{"compound": "InGa₂Al₃As₆", "space_group": "P3m1", "method": "DFT-HSE06", "theoretical bandgap [eV]": 1.36}